Within harmonic transition-state theory on RPBE//rev-vdW-DF2, the reaction SiH2I2* → SiHI2* + H* on Si-terminated Mo3Si(110) precovered with 8.9 Si per nm² (1.35 nm² cell) (remark: DFT didn't follow the whole path; the reactant is unbound in this method, so this means little) is found to have a log10(k1/s⁻¹), forward step, T = 200 °C of 7.1, a log10(k1/s⁻¹), forward step, T = 300 °C of 7.9 and a log10(k1/s⁻¹), forward step, T = 400 °C of 8.5.
interstitial H near the nitrided SiO2/4H-SiC(11-20) interface (within amorphous SiO2, 2.3 Å off interface 1, attached to 1 N in charge state q = +1, to 1 Si in charge state q = -1) was studied in DFT (r2SCAN) (remark: one site in one model; its depth differs with its charge; the same calculation in HSE06 missed its lab check), where its disproportionation energy U_eff for 2 D^q → D^(q+1) + D^(q−1), q = 0 equals -2.30 eV.
The reaction Y-O + HCl → Y-Cl + H-O of one molecule with one Y-O bond in amorphous phase of Y2O3 (single representative site, r(Y–O) = 2.22 Å, 6 O on the attacked Y, 4 Y on the leaving O, angles to the bond 104°/106°/135°) was studied in r²SCAN+rVV10 (remark: this method missed its lab check on reaction energies; a learned potential made the glass; other bonds change too; the search is unsure in glasses with a metal; the molecule falls apart with no barrier; the attacked bond doesn't fully break; counted from a lower form of the glass), where its change in Gibbs free energy on reaction at 1 bar per gaseous species and 25 °C equals 0.06 eV, its change in Gibbs free energy on reaction at 1 bar per gaseous species and 400 °C equals 0.66 eV and its change in Gibbs free energy on reaction at 1 bar per gaseous species and 900 °C equals 1.43 eV.
the gas-phase reaction MoCp2 + Si(OH)2(OSiH3)2 → MoH(OSi(OH)(OSiH3)2)Cp2 (second reactant: a molecular model of a geminal silanol; surface modeled: silica) was studied in PBE0-D3(BJ)//ωB97X-D3(BJ) (remark: not checked against measurements), where its ΔH of reaction at 298 K equals -120.2 kJ mol⁻¹.
A surface O atom (bonded to H and 2 Hf; accepting an H bond from O; 0.2 Å below the adsorbate-free surface's top heavy atom) beside reacted HF (split into F (on Hf) and H (on O)) on HfO2(001) (monoclinic, hydroxylated, bridging OH at 7.6 nm⁻²) (surface coverage 0.95 nm⁻²) was studied in r²SCAN+rVV10 (remark: other products may be lower), where its d(O–H) equals 0.96 Å, its minimum bond distance r_min(O–Hf) equals 2.14 Å, its distance from O to its farthest bonded Hf neighbor equals 2.19 Å and its H···acceptor distance of the hydrogen bond accepted from O equals 1.77 Å.
Pt diffusion along the Σ5 (310)[001] symmetric tilt grain boundary in fcc Rh was studied in RPBE (remark: the same calculation in r2SCAN missed its lab check; may depend on the cell's width), where its Em^[001] (Pt interstitial/interstitialcy) equals 0.45 eV.
C on Ge's site next to S on Ge's site in diamond-cubic Ge (Fd-3m) (at the measured lattice, charge +1, spin 1/2, about C3v symmetry, nucleus: Ge with 4 Ge at 2.44 to 2.45 Å, 6.37 Å from the atom with the most spin, mean of 3 alike) was studied in PBEsol on HSE06 geometries (remark: the isotropic part lacks core polarization), where its isotropic component of the germanium-73 hyperfine tensor equals -1.04 MHz and its ⁷³Ge dipolar hyperfine constant T (A∥ = a_iso + 2T) equals -0.58 MHz.
Within DFT (r2SCAN), the beryllium-scandium pair (Be_{Si}–Sc_{Si}) in 4H-SiC (most stable geometry for each charge state) (remark: not checked against measurements) is found to have an Ω_rel at q = 0 of 6.8 Å³, a strain derivative of the formation energy in charge state 0 under tensile biaxial strain in the (001) plane of -149 meV/%, a lowest slope of formation energy vs. tensile strain among defect orientations, uniaxial stress along [100], charge 0 of -133 meV/% and a strain sensitivity of the defect formation energy under [100] uniaxial tensile stress, signed maximum over orientations (q = 0) of 80 meV/%.
Within rev-vdW-DF2//r²SCAN+rVV10, the reaction Al* + 3 F* + Hdmae(g) → AlF2(dmae)(g) + HF(g) (dmae = 2-dimethylaminoethoxide) at the added Al atom (originally bonded to 5 F) on α-AlF3(01-12) + 1 AlF3 (surface area of 1.92 nm² per cell) (remark: r2SCAN+rVV10 missed its lab check on which materials etch) is found to have an overall reaction energy per removed atom of 2.07 eV.
Within harmonic transition-state theory on RPBE//rev-vdW-DF2, the reaction TiCpCl3* → Ti(cyclo[CCHCHCHCH])Cl3* + H* on Al-terminated γ-TiAl(110) precovered with 6.6 H per nm² (1.37 nm² cell) (remark: the layer rearranges into a lower form than its reference; the layer has a lower arrangement that the search missed; counts from the reactant's rearranged layer; the top may be too high, as its layer is in a higher form than the reactant's; may be too fast, as any rise to the separated fragments isn't counted) is found to have a log10(k1/s⁻¹), forward step, T = 200 °C of -2.7, a log10(k1/s⁻¹), forward step, T = 300 °C of -0.1 and a log10(k1/s⁻¹), forward step, T = 400 °C of 1.8.
Within r²SCAN+rVV10, the reaction NH3 → NH2* + H* (dissociative adsorption) on bare wurtzite ZnO(10-10) (in-plane supercell area of 1.34 nm²) (remark: charges from the smooth valence density) is found to have an AIM charge of the reacting Zn atom in the transition structure of 1.24 e, an AIM charge of the reacting O atom in the transition structure of -1.30 e, an AIM charge of the reacting N atom in the transition structure of -1.34 e and an AIM charge of the reacting H atom in the transition structure of 0.59 e.
Within DFT-PBEsol, Sc/H co-substituted polar orthorhombic Hf0.5Zr0.5O2, Sc at 3.12% of the cation sublattice and H at 1.56% of the anion sublattice (fully relaxed, one Zr16Hf15ScO63H special quasirandom structure (SQS), single-domain, x_1 along the long axis and x_3 along P, with P referenced to fluorite) (remark: not checked against measurements) is found to have a d33 of -2.1 pm/V, a d31 of -2.3 pm/V, a d32 of -2.5 pm/V, a d15 of -2.7 pm/V, a d24 of 8.2 pm/V and a thin-film piezoelectric coefficient d33,f along c, substrate-clamped of -3.64 pm/V.
Within r²SCAN+rVV10//rev-vdW-DF2, MoF6 on the (110) surface of molybdenum precovered with 14.3 aluminum atoms per nm² (in-plane cell area 1.12 nm²) (remark: the same calculation in rev-vdW-DF2 missed its lab check on clean surfaces; an adsorbed state may be short-lived) is found to have an energy of adsorption (negative = exothermic) of -4.69 eV and a change in adsorption energy relative to the clean surface (positive = weaker binding) of -1.32 eV.
The silicon-vacancy pair (Si_{Ga}–Va_{Ga}) in wurtzite GaN (P63mc, hexagonal) (net spin moment: 1 μB for charge +1, 2 μB for charge 0) was studied in DFT (r2SCAN) (remark: the spin is unsure; may be a broken-symmetry spin state; such energies were too low in their lab check), where its vertical transition energy for radiative electron capture, initial charge state +1 equals 1.65 eV, its vertical photoionization energy for electron emission from charge state 0 equals 2.34 eV and its vertical absorption energy for exciting a valence band electron to the defect at charge +1 equals 0.71 eV.
O_i in the interfacial region of GeO2 on Ge(001) (1.2 Å into the Ge from interface 1, bonded to 2 Ge at charge 0, bonded to 2 Ge at charge -2) was studied in hybrid DFT (HSE06) (remark: one site in one model; one charge is only metastable; its rebonding leaves an atom further out short of a bond; not converged with the cell's size; its depth differs with its charge; this method missed its lab check; includes rebonding), where its total mass-weighted displacement, 0/-2 equals 20.1 amu^½ Å.
Within PBEsol on r²SCAN geometries, vanadium-site magnesium in trigonal vanadium nitride (V2N) (P-31m, trigonal) (rich limits from the elemental reference phases or the onset of spontaneous vacancy formation, neglecting secondary compound phases) (remark: not checked against measurements) is found to have a heat of solution of bulk magnesium at the V-rich limit of 1.78 eV and a heat of solution of bulk magnesium at the N-rich limit of 0.09 eV.